Formula  Symmetry  Case  Method  Remark  Result
tungsten disilicide  I4/mmm  free-standing 1.14 nm thick (110) film, slab of 5 atomic layers, ordered O adlayer (5.6 atoms/nm²) on the top surface  DFT-r2SCAN  this method missed its lab check on elements' work functions  average work function of the top and bottom surfaces 4.50 eV
nickel  Fm-3m  free-standing 0.49 nm thick (110) film, 4-atomic-layer-thick film  r2SCAN on rescaled PBEsol geometries  this method missed its lab check on elements' work functions  work function 4.21 eV
adlayer of atomic Al on Al/Cu-terminated θ-CuAl2(101)  -  A = 1.41 nm²  rev-vdW-DF2  at best metastable in rev-vdW-DF2  work function at an adsorbate density of 17.1 nm⁻² 4.14 eV; Bader net charge per adsorbed species (mean) at 17.1/nm² 0.11 e
copper  Fm-3m  free-standing 3.1 nm thick (111) film, slab of 15 atomic layers, ordered O adlayer (9 atoms/nm²) on the top surface  PBEsol on rescaled r2SCAN geometries  this method missed its lab check on elements' work functions  average work function of the top and bottom surfaces 5.74 eV